Task: estimate the SevenNet-l3i5 (machine-learned potential) result for ordered Sn0.25Ge0.25Si0.5O2 (space group Pm) ((100) biaxial strain, ε = -0.75%).
Answer: total energy per atom referenced to zero strain 1.405 meV atom⁻¹ and average of the two in-plane principal stresses (tension taken as positive) -3.194 GPa

Q: What does PET-OMat-S (machine-learned potential) give for Ge6PbSi4Sn (space group Pm) ((010) biaxial strain, ε = -1.5%)?
A: The total energy per atom referenced to zero strain is 4.823 meV atom⁻¹ and the average of the two in-plane principal stresses (tension taken as positive) is -2.043 GPa.

Q: What does MACE-MPA-0 (machine-learned potential) give for MgCdZn2O4 (space group Cm) (-1% biaxial strain in the (001) plane)?
A: The total energy per atom referenced to zero strain is 1.102 meV atom⁻¹ and the average of the two in-plane principal stresses (tension taken as positive) is -1.333 GPa.

Task: estimate the DFT-PBEsol result for N6Nb5Zr (space group R32) ((10-10) biaxial strain, ε = +3%).
Answer: total energy per atom referenced to zero strain 37.19 meV atom⁻¹ and average of the two in-plane principal stresses (tension taken as positive) 17.98 GPa

Q: What does PET-MAD-S 1.6 (machine-learned potential) give for LiBiPb2O6 (space group R3) (-1% biaxial strain in the (0001) plane)?
A: The total energy per atom referenced to zero strain is 1.659 meV atom⁻¹ and the average of the two in-plane principal stresses (tension taken as positive) is -1.885 GPa.

Task: estimate the PET-OMat-S (machine-learned potential) result for ZrN (space group P63/mmc) (+0.75% shear strain between [11-20] and [0001]).
Answer: total energy per atom referenced to zero strain 0.249 meV atom⁻¹ and shear component of the stress tensor 0.859 GPa

Task: estimate the SevenNet-l3i5 (machine-learned potential) result for Ta3NbC4 (space group Pm-3m) (+2.4% biaxial strain in the (001) plane).
Answer: total energy per atom referenced to zero strain 27.89 meV atom⁻¹ and average of the two in-plane principal stresses (tension taken as positive) 15.83 GPa

Q: What does rigid-ion Morse (force field) give for ordered Ge0.25Si0.75O2 (space group C2) (+1.2% uniaxial strain parallel to [010])?
A: The total energy per atom referenced to zero strain is 0.272 meV atom⁻¹ and the applied uniaxial stress (σ > 0 for tension) is 0.479 GPa.

Q: What does PET-OMAD-S (machine-learned potential) give for Ta3Nb2N5 (space group Amm2) (+0.5% biaxial strain in the (001) plane)?
A: The total energy per atom referenced to zero strain is 1.025 meV atom⁻¹ and the average of the two in-plane principal stresses (tension taken as positive) is 3.183 GPa.

Q: What does SevenNet-0+D3(BJ) (machine-learned potential) give for ordered Ge0.5Si2.5N4 (space group Pm) ((010) biaxial strain, ε∥ = -2.4%, ε⊥ = 0)?
A: The total energy per atom referenced to zero strain is 22.85 meV atom⁻¹ and the average of the two in-plane principal stresses (tension taken as positive) is -14.83 GPa.

Q: What does DFT-PBEsol give for ordered Sn0.4Ge0.6S0.2Se0.8 (space group Cm) ((001) biaxial strain, ε = +0.5%)?
A: The total energy per atom referenced to zero strain is 0.357 meV atom⁻¹ and the average of the two in-plane principal stresses (tension taken as positive) is 0.556 GPa.

Q: What does vdW-DF-cx give for SrLaGaO4 (space group I4mm) (+1.5% biaxial strain in the (110) plane, other dimensions held)?
A: The total energy per atom referenced to zero strain is 6.515 meV atom⁻¹ and the average of the two in-plane principal stresses (tension taken as positive) is 4.976 GPa.

Q: What does PET-OMat-S (machine-learned potential) give for GeMgN2 (space group P3m1) (+1.6% uniaxial strain parallel to [0001])?
A: The total energy per atom referenced to zero strain is 2.528 meV atom⁻¹ and the applied uniaxial stress (σ > 0 for tension) is 3.941 GPa.

Task: estimate the PET-OMat-S (machine-learned potential) result for Ti3Sn (space group Cmcm) (-1% uniaxial strain along [010]).
Answer: total energy per atom referenced to zero strain 0.340 meV atom⁻¹ and applied uniaxial stress (σ > 0 for tension) -0.604 GPa

Task: estimate the PET-OMAD-S (machine-learned potential) result for ordered Ga0.75Al0.25P0.25As0.75 (space group Amm2) (-0.8% uniaxial strain parallel to [010]).
Answer: total energy per atom referenced to zero strain 0.450 meV atom⁻¹ and applied uniaxial stress (σ > 0 for tension) -0.819 GPa

Task: estimate the DFT-PBE result for La3TaO7 (space group Cmmm) (+0.5% biaxial strain in the (001) plane).
Answer: total energy per atom referenced to zero strain 0.399 meV atom⁻¹ and average of the two in-plane principal stresses (tension taken as positive) 1.032 GPa

Task: estimate the PET-OMAD-S (machine-learned potential) result for GaInO3 (space group R32) ((10-10) biaxial strain, ε = +3%).
Answer: total energy per atom referenced to zero strain 16.62 meV atom⁻¹ and average of the two in-plane principal stresses (tension taken as positive) 7.672 GPa

Task: estimate the r²SCAN+D3(BJ) result for Sb2SeTe2 (space group R3m) (+2% strain along [11-20], no Poisson relaxation).
Answer: total energy per atom referenced to zero strain 2.889 meV atom⁻¹ and applied uniaxial stress (σ > 0 for tension) 1.513 GPa

Q: What does GFN1-xTB (tight binding) give for AlGaIn5N7 (space group R3m) ((0001) biaxial strain, ε = +1.2%)?
A: The total energy per atom referenced to zero strain is 2.025 meV atom⁻¹ and the average of the two in-plane principal stresses (tension taken as positive) is 1.665 GPa.

Task: estimate the DFT-PBEsol result for ordered RuGe0.75Si0.25 (space group R3) ((0001) biaxial strain, ε∥ = +2%, ε⊥ = 0).
Answer: total energy per atom referenced to zero strain 14.97 meV atom⁻¹ and average of the two in-plane principal stresses (tension taken as positive) 8.790 GPa

Task: estimate the PET-OMat-S (machine-learned potential) result for AsGa4N3 (space group Pmm2) (sheared by +0.75% between the [010] and [100] axes).
Answer: total energy per atom referenced to zero strain 0.149 meV atom⁻¹ and shear component of the stress tensor 0.414 GPa

Q: What does DFT-PBEsol give for stannite-type Cu2GeHgS4 ((001) biaxial strain, ε = +1%)?
A: The total energy per atom referenced to zero strain is 0.875 meV atom⁻¹ and the average of the two in-plane principal stresses (tension taken as positive) is 0.784 GPa.

Task: estimate the PET-OMat-S (machine-learned potential) result for CoIr2Ru3 (space group P-3m1) (+0.75% uniaxial strain parallel to [0001]).
Answer: total energy per atom referenced to zero strain 1.233 meV atom⁻¹ and applied uniaxial stress (σ > 0 for tension) 3.810 GPa

Q: What does PBE+D3(BJ) give for Bi3SbTe6 (space group Pm) ((001) biaxial strain, ε = +1.5%)?
A: The total energy per atom referenced to zero strain is 2.890 meV atom⁻¹ and the average of the two in-plane principal stresses (tension taken as positive) is 0.919 GPa.